Ba1 Ge1 In4 Si2 (P4/mmm) by SevenNet-0 (machine-learned potential) -> lowest optical phonon at the zone centre (negative if imaginary) 28.67 cm⁻¹
Ge1 N8 Si2 Sn3 (Cm), at 2.5 GPa by PBEsol -> lowest optical phonon at the zone centre (negative if imaginary) 100.2 cm⁻¹
ZnSi2O5 (C2/c) by rigid-ion Morse (force field) -> lowest optical phonon at the zone centre (negative if imaginary) -26.31 cm⁻¹
Sr4PdAg3 (R-3m) by PET-OMat-S (machine-learned potential) -> lowest optical phonon at the zone centre (negative if imaginary) 46.99 cm⁻¹
Co2 Ge1 La1 Sb1 (P4/nmm) by PET-OMat-S (machine-learned potential) -> lowest optical phonon at the zone centre (negative if imaginary) 43.75 cm⁻¹
Al1 As2 In1 (P3m1), (11-20) plane strained biaxially by -2% by PBEsol -> lowest optical phonon at the zone centre (negative if imaginary) 45.69 cm⁻¹
Fe1 Ga5 Y3 (P-62m) by SevenNet-l3i5 (machine-learned potential) -> lowest optical phonon at the zone centre (negative if imaginary) 77.35 cm⁻¹
LaCuGe (P-6m2), +1.5% biaxial strain in the (0001) plane by PBEsol+SOC -> lowest optical phonon at the zone centre (negative if imaginary) 99.30 cm⁻¹
La2 Mg1 O2 Pd1 Sb2 (P-4m2) by MACE-MPA-0 (machine-learned potential) -> lowest optical phonon at the zone centre (negative if imaginary) 61.47 cm⁻¹
Be1 Hg1 Te4 Zn2 (R3m) by BEEF-vdW -> lowest optical phonon at the zone centre (negative if imaginary) 18.12 cm⁻¹
Ag4 Al1 Sc5 (P4/mmm) by PBEsol -> lowest optical phonon at the zone centre (negative if imaginary) 55.10 cm⁻¹
Ga1 Rh1 Zr1 (P6_3/mmc) by PBEsol -> lowest optical phonon at the zone centre (negative if imaginary) 97.46 cm⁻¹